Calculated properties

According to r²SCAN+rVV10, polar orthorhombic (Pca21) HfO2 ((011) film at -2% biaxial strain, single domain, axis 1 the long one and 3 along the polarization as counted from fluorite) has a frozen-ion piezoelectric constant e33 of 0.64 C m⁻², a relaxed-ion minus clamped-ion piezoelectric constant e33 of -2.09 C m⁻² and an unrelaxed-ion elastic constant C33 of 479 GPa.
At the ωB97M-V//ωB97X-D3(BJ) level, gaseous Ni(CO)(PF3) (name: carbonyl(trifluorophosphine)nickel) shows an energy of the relaxed cation relative to the cation at the neutral geometry of -0.71 eV and an anion energy change on optimisation from the neutral molecule's geometry of -0.22 eV.
According to scalar-relativistic Hartree-Fock, an isolated neutral Sc–Ba atom pair (lowest electronic state found, relative to the separated-atom limit) (remark: not checked against measurements) has a potential energy of interaction with the atoms 0.25 Å apart of 11712.3 eV, a potential energy of interaction with the atoms 0.3 Å apart of 7529.8 eV, a potential energy of interaction with the atoms 0.35 Å apart of 5094.8 eV, a potential energy of interaction with the atoms 0.4 Å apart of 3597.5 eV, a potential energy of interaction with the atoms 0.45 Å apart of 2630.5 eV and a potential energy of interaction with the atoms 0.5 Å apart of 1942.7 eV.
At the HSE06 level, an Al substitutional on Dy (Al_Dy) in bixbyite dysprosium(III) oxide (Wyckoff 8a site, 6-fold coordinated by O, mean neighbour distance 2.28 Å) shows a d_NN(Al–O) at q = +4 of 1.73 Å, an off-centre displacement of the Al atom at charge +4 of 0.77 Å, a d_NN(Al–O) at q = +3 of 1.75 Å, an off-centre displacement of the Al atom at charge +3 of 0.62 Å, a d_NN(Al–O) at q = +2 of 1.83 Å and an off-centre displacement of the Al atom at charge +2 of 0.35 Å.
At the r²SCAN ΔSCF on r²SCAN+rVV10 geometries level, a C atom (bonded to H and 2 O) of intact adsorbed HCOOH on amorphous Al2O3 surface with OH at an areal density of 7.2 nm⁻² (at a coverage of 0.90/nm²) (remark: not checked against measurements; one small patch, and a learned potential made the glass; the surface is metastable, as it has a lower form; at best metastable, as a reacted form is lower) shows an initial-state part of the C 1s shift (relative to C bonded to H and 2 O in gaseous HCOOH) of 1.09 eV.
At the r2SCAN level, a substitutional fluorine impurity (F_O) in an amorphous oxide of In and Zn in the atomic ratio 1:3 (at an O site with original bond lengths of 1.95, 1.98 and 2.01 Å (Zn–O) and 2.22 Å (In–O)) (remark: a learned potential made the glass; not checked against measurements; one site in one model) shows an O vacancy filling energy relative to ½F2 (q = 0 empty, q = +1 filled, E_F at the CBM, negative if exothermic) of -4.79 eV and an O vacancy filling energy relative to ½F2 (q = +2 empty, q = +1 filled, E_F at the CBM, negative if exothermic) of -5.25 eV.
According to LDA, rock salt AlN with In on 25% of the cation sites (stress-free, one quasi-random Al36In12N48 cell) (remark: not checked against measurements) has an a lattice parameter of 4.194 Å.
At the PBEsol + defect scattering theory level, a N interstitial (N_i) in purple gold [#225] (remark: not checked against measurements; spin-orbit coupling would change it) shows a dρ_0/dc (c → 0) of 15.3 μΩ cm per at.%.
According to r²SCAN on r²SCAN+rVV10 geometries, a C atom (bonded to 3 H and Zn) of intact adsorbed ZnMe2 on clean NiSi(010) (Pnma setting, b the shortest axis) (at a coverage of 0.89/nm²) (remark: the thin slab distorts; the surface is metastable, as it has a lower form; at best metastable, as a reacted form is lower) has a Bader atomic charge q(C) in the electronic ground state of -0.23 e, a Bader atomic charge q(C) in the core-hole final state, hole charge counted of -1.15 e and a number of electrons gained by the adsorbate on core-hole formation from Bader analysis, which overestimates the charge transfer of 0.52.
According to r²SCAN+rVV10//rev-vdW-DF2, atomic H adsorbed on Mo(110) precovered with 1.7 PhEt per nm² (1.75 nm² cell, PhEt: ethylbenzene) (remark: the same calculation in rev-vdW-DF2 missed its lab check on clean surfaces; the search may have missed a lower arrangement of the layer) has a formation energy referenced to gas-phase H2 of -0.81 eV.
According to PBEsol ΔSCF on r²SCAN+rVV10 geometries, an F atom (bonded to 3 Rh of the surface; one of 2 alike) of reacted ClF3 (split into Cl (on Rh) and 3 × F (on Rh)) on clean Rh(111) (at a coverage of 1.01/nm²) (remark: not checked against measurements; other products may be lower) has a ΔE_B(F 1s) vs. the mean for inequivalent Cl-bound F in ClF3(g) after adding the work function Φ of the adsorbate-free surface of -5.10 eV.
At the r2SCAN level, CuAuSn [#139] (remark: not checked against measurements) shows a Sn s-orbital share of the PDOS at E_F of 8 % and a Sn p-state weight in the summed PDOS at E_F of 48 %.
According to RPBE//rev-vdW-DF2, the reaction Ti(NH3)(Cp)* → Ti(Cp)* + NH3* on N/Ti-terminated TiN(100) (remark: this method puts whole depositions too far uphill) has a reaction energy with each species adsorbed separately of -0.22 eV.
At the optB88-vdW//r²SCAN+rVV10 level, bis(dimethylamino)dimethylsilane adsorbed on Cu2O(100) with 5.6 bridging OH per nm² (a model of copper's native oxide) (1.43 nm² cell) (remark: not checked against measurements) shows an E_ads of the molecule (negative = bound) of -1.11 eV.
According to optB88-vdW//PBE0-D3(BJ), the gas-phase reaction Al(acac)Cl2 → Al(CH3)Cl2 + CH3C(O)CHCO (acac: acetylacetonate) (remark: not checked against measurements) has a Δ_rH(298 K) of 342.8 kJ mol⁻¹.
At the r²SCAN on r²SCAN+rVV10 geometries level, a surface Ru atom (bonded to H and 9 Ru, and to C of the adsorbate; level with the adsorbate-free surface's top heavy atom; one of 4 alike) beside the adsorbed product of the step ZnEt* → Zn* + Et* (earlier: ZnEt2 dissociates at its bond to Et) on clean Ru(0001) (at a coverage of 0.99/nm²) (remark: the product may have lower forms) shows a Bader atomic charge q(Ru) in the electronic ground state of 0.05 e, a Bader atomic charge q(Ru) in the core-hole final state, hole charge counted of -0.23 e and a range of initial-state Ru 3d5/2 core-level shifts among like atoms (max − min) of 0.07 eV.
According to r²SCAN + Kubo-Greenwood on PBEsol geometries, amorphous Mo65Al35 (melt-quenched, atoms at rest) (remark: this method missed its lab check on glasses; a learned potential made the glass) has a ρ_res of 161 μΩ·cm.
At the B3LYP-D4/C-PCM level, the second transition state in the aqueous cleavage of the Si-Si bond of SiH-Si across the dimer of a nine-atom cage cut from Si(100) and capped with H (a cluster model of silicon) by water (3 further explicit waters, in pure water, direct path with no adduct; at this point: 2 H transfers) shows a length of the Si–Si bond to the leaving group of 3.948 Å and an imaginary frequency (absolute value) of 1125 cm^-1.
At the r²SCAN-D4/SMD//B3LYP-D4 level, the wet chemical oxidation of the Ge-Si bond in SiGe (cluster model GeH2(SiH3)-SiH3) by aqueous H2O2 (1 M etchant, +3 explicit H2O, multi-step oxidation) (remark: this method missed its lab check; the change with temperature is unreliable; ωB97M-V's barriers for Ge and SiGe are far above those from measured etch rates) shows a lg(k/s⁻¹) per bond from Eyring theory at 80 °C and c(etchant) = 1 mol/L of -1.8.
At the ωB97M-V//ωB97X-D3(BJ) level, the formation of the (CF3)2CFC(O)CF2⁺/F⁻ ion pair in electron collisions with free C5F10O molecules (parent molecule: perfluoro(3-methyl-2-butanone)) (remark: not checked against measurements) shows a 0 K thermochemical threshold energy of 10.72 eV.
At the r²SCAN+rVV10 level, a top La atom (originally bonded to 9 F) carrying 1 en (en = ethylenediamine) on LaF3(0001) (1.33 nm² cell) shows a Bader atomic charge of La of 2.37 e, a total net charge on the ligands (Bader) of 0.13 e, a La atom outward displacement of 0.05 Å, a smallest bond length linking the lanthanum atom to the surface of 2.42 Å and a number of bonds anchoring the lanthanum atom to the surface that remain of 9.
At the transition-state theory with Eckart tunneling on ωB97M-V//ωB97X-D3(BJ) level, the gas-phase ligand exchange NbF5 + SiH(CH3)3 → NbHF4 + SiF(CH3)3 (remark: not checked against measurements) shows a base-10 logarithm of the limiting high-pressure rate constant k_∞ in cm³ molecule⁻¹ s⁻¹ at 100 °C of -21.7, a base-10 logarithm of the limiting high-pressure rate constant k_∞ in cm³ molecule⁻¹ s⁻¹ at 200 °C of -20.2, a base-10 logarithm of the limiting high-pressure rate constant k_∞ in cm³ molecule⁻¹ s⁻¹ at 300 °C of -19.2 and a base-10 logarithm of the limiting high-pressure rate constant k_∞ in cm³ molecule⁻¹ s⁻¹ at 400 °C of -18.5.
At the r²SCAN+rVV10 level, polar orthorhombic (Pca21) ZrO2 with Al on 12.5% of the cation sites and F on 6.25% of the anion sites (stress-free, one quasi-random Zr28Al4O60F4 cell, uniform polarization reversal through the tetragonal structure) (remark: not checked against measurements; the polar phase is strongly distorted; a more distorted form of the stress-free polar phase is lower) shows a polarization switching barrier of 34.3 meV per formula unit, an energy difference between the reversed and initial states at fixed dopant positions of 29.3 meV per formula unit and a spontaneous polarisation along c, taken as half the switched charge of 27.0 μC cm⁻².
According to LAK on r²SCAN geometries, an O atom (bonded to 1 In and 2 Ga; 2.80 Å from the defect) at an O vacancy holding one H (charge +1; as H on metal; the missing O was bonded to 1 In, 1 Ga and 1 Zn; nearest metals Zn at 1.8 Å, Ga at 2.2 Å, In at 2.2 Å, Ga at 3.2 Å and Zn at 3.7 Å) in low-density amorphous InGaZnO4 (4.75 g/cm³) (remark: such values missed their lab check; a learned potential made the glass) has a ¹⁷O QCC (C_Q) of 4.85 MHz.
According to LC-ωPBE, a Ge dangling bond (backed by two O and one Ge) near the interface of GeO2 on Ge(001) (model 2) (1.1 Å into the amorphous GeO2 from interface 1, total charge 0, reaction: Ge• + HF → Ge-F + H) (remark: one path at one site in one model; a route with other bond changes is lower; an end point may not be fully relaxed; more than one step, with one saddle converged; not checked against measurements) has an energy at the top of the minimum-energy path relative to the unreacted neutral dangling bond and isolated HF of 1.90 eV.
According to r²SCAN+rVV10, one Pb atom on free-standing pristine monolayer 1T-HfS2 (remark: this method missed its lab check) has a binding energy at the most stable site, relative to the free atom (positive = bound) of 1.84 eV and an adsorption energy at the most stable site relative to bulk Pb, negative if more stable than the bulk of 1.26 eV.
At the r2SCAN level, Ru at the coincidence boundary between Mo (110) and TiN (001) (solute coverage 1 atom per 0.84 nm², 12:10 coincidence cell, 26.2° rotation, TiN strained -1.9% and -4.1%) (remark: not checked against measurements; an idealized interface, with no sites tried inside the TiN; the fracture surfaces are metastable) shows an E_seg^FS, solute from a bulk substitutional site in Mo to the TiN fracture surface (negative = binding) of 2.55 eV.
According to B2GP-PLYP-D3(BJ)//ωB97X-D3(BJ), the dissociative attachment process e + SiF3(SH) → F⁻ + SiF2(SH) in the gas phase (remark: not checked against measurements) has a 0 K thermochemical threshold energy of 3.44 eV.
At the a collision-limit estimate on PBE0-D3(BJ) level, the gas-phase reaction Ga(OEt) → Ga + OEt (remark: not checked against measurements) shows a log10(k∞,max/s⁻¹) at 200 °C of -25.0, a log10(k∞,max/s⁻¹) at 300 °C of -17.7 and a log10(k∞,max/s⁻¹) at 400 °C of -12.5.
According to PBEsol, an isolated Rh adatom at a close-packed step edge of Cu(100) (remark: the same calculation in r2SCAN+rVV10 missed its lab check on barriers; the adatom is metastable, as it's lower once it enters or rearranges the surface) has a hopping activation energy on the upper side of the step, on the terrace of 0.974 eV, an energy barrier for hops parallel to the step, at its lower edge of 0.490 eV, an activation energy for hopping down over the step edge, starting at the upper edge of 1.678 eV, an ESB for a descending hop (descent transition state relative to terrace transition state) of 0.690 eV, an energy barrier for an adatom at the upper step edge to descend by exchange with a step-edge atom of 0.516 eV and an ES barrier for descent by exchange, E_saddle(step) − E_saddle(terrace) of -0.471 eV.
At the r²SCAN with HSE06 band edges level, a Cr substitutional on Al (Cr_Al) in wurtzite aluminium nitride (remark: less sure for a partly filled d or f shell; the host's gap may be too narrow; this method missed its lab check) shows a (2+/+) double donor level above the valence band of 0.63 eV, a (2+/+) double donor level below the conduction band of 4.97 eV, a (+/0) donor level above the valence band of 2.87 eV, a (+/0) donor level below the conduction band of 2.72 eV, a (0/−) acceptor level above the valence band of 3.91 eV and a (0/−) acceptor level below the conduction band of 1.68 eV.
At the r²SCAN+rVV10 level, ZrO2 in the tetragonal P42/nmc structure with Ga replacing 3.12% of the cations and F replacing 1.56% of the anions (cell and ions relaxed to zero stress, single Zr31GaO63F SQS cell) shows an ECN(F) of 3.2 and an average bond length of F of 2.273 Å.